Crystal	Symmetry	System	Method	Remark	Result
otherwise H-covered Si(001)-2×1	-	reaction C3H7* → H* + C3H6(g) (β-hydride elimination; the group's β H atom goes to the Si atom that bore the alkyl) at the two atoms of one dimer (Si-C3H7 and Si-H), 2.36 nm² cell	r2SCAN+rVV10	-	H–Si interatomic distance for the new bond in the product structure 1.49 Å
gaseous Pt(CO)2(PF3)	-	name: dicarbonyl(trifluorophosphine)platinum	G0W0@ωB97X-D3(BJ)//ωB97X-D3(BJ)	not checked against measurements	EB of occupied level 13 (numbered from the HOMO, degenerate levels grouped) 19.6 eV; EB of occupied level 14 (numbered from the HOMO, degenerate levels grouped) 22.7 eV; EB of occupied level 15 (numbered from the HOMO, degenerate levels grouped) 35.4 eV; EB of occupied level 16 (numbered from the HOMO, degenerate levels grouped) 38.4 eV; EB of occupied level 17 (numbered from the HOMO, degenerate levels grouped) 39.9 eV
amorphous In-Ga oxide (In:Ga = 3:1)	-	Ga atom (bonded to 4 O; 3.80 Å from the defect) at an O vacancy holding one H (charge +1; as H on metal; the missing O was bonded to 2 In and 2 Ga; nearest metals Ga at 1.9 Å, In at 2.3 Å, Ga at 2.4 Å, In at 2.5 Å and Ga at 3.4 Å)	HSE06 on r2SCAN geometries	such values missed their lab check; a learned potential made the glass; the structure isn't a minimum in HSE06; includes a lasting rearrangement of the glass	C_Q (e²qQ/h) of ⁷¹Ga -11.9 MHz
Al2O3/GaN(0001) stack	-	O atom (bonded to 3 Al at 1.81 to 1.88 Å; 5.4 Å from the defect's centre; 3.2 Å into the amorphous Al2O3 from the interface at the Ga face (0001) of GaN) at an O vacancy (charge 0; 1.1 Å into the amorphous Al2O3 from the interface at the Ga face (0001) of GaN) in a stack	PBEsol ΔSCF on HSE06 geometries	atoms' shifts narrowly missed their lab check; one small model of the interface; the glass has partly ordered; not converged with the cell's size	ΔEB(O 1s) relative to the same atom in the defect-free system -0.13 eV; initial-state component of the O 1s CLS vs. the same atom in the defect-free cell -0.15 eV
bilayer of a-ZrO2 on top of a-Al2O3	-	O vacancy (charge 0; 5.7 Å into the amorphous ZrO2 from the interface; nearest its centre are Zr at 1.8 Å, Zr at 1.9 Å and Zr at 2.1 Å) in a stack	PBEsol on HSE06 geometries	atoms' shifts narrowly missed their lab check; one small model of the interface; includes a wider rearrangement of the stack	defect-induced initial-state O 1s core-level shift for one atom 2.9 Å from the defect center 0.10 eV; defect-induced initial-state O 1s core-level shift for one atom 3.0 Å from the defect center 0.07 eV; defect-induced initial-state O 1s core-level shift for one atom 3.1 Å from the defect center 0.06 eV; defect-induced initial-state O 1s core-level shift for one atom 3.2 Å from the defect center 0.06 eV; defect-induced initial-state O 1s core-level shift for one atom 3.3 Å from the defect center 0.18 eV; defect-induced initial-state O 1s core-level shift for one atom 3.4 Å from the defect center 0.09 eV
isolated slab with 5 metal-atom layers built from bulk P42/nmc Hf0.5Zr0.5O2 in the (101) orientation	-	indexed on a 3.6 × 3.6 × 5.2 Å cell, Hf and Zr in alternate planes, with 2 × (O replaced by 2 F) on each face per 45 Å² cell	r2SCAN on r2SCAN+rVV10 geometries	not checked against measurements; the bare film is only metastable	ΔE per O → 2 F exchange vs. the bare slab (HF in, H2O out, negative if favorable) -2.259 eV
RuAl	Pm-3m	free-standing 4.01 nm thick (110) film, 19 atomic layers, 300 K, current along [001]	PBEsol + non-self-consistent spin-orbit coupling on rescaled r2SCAN geometries	not checked against measurements; a slightly lower magnetic state may exist	ballistic conductance per unit width 61.7 G₀/nm; ballistic conductance per unit area 1.20 ×10¹⁵ S/m²; ballistic conductance per unit area normalised by its bulk value 0.945; σ/σ_bulk (same constant τ) 0.786
AlN(0001), with OH on three in four of the top Al atoms and H2O on the rest	-	F atom (no bond to the surface; accepting 3 H bonds from O) of reacted HF (split into F (with no bond to the surface) and H (on O)), coverage 1.00 per nm²	PBEsol ΔSCF on r2SCAN+rVV10 geometries	its lab check passed, but had no case like this; the slab has an unscreened polarization field; the surface is metastable, as it has a lower form; the slab's own field lowers the top's lines by roughly 0.55 eV against the substrate's; other products may be lower	F 1s core-level binding energy (CLBE, from the surface's pre-adsorption vacuum level, aligned to one measured peak) 689.30 eV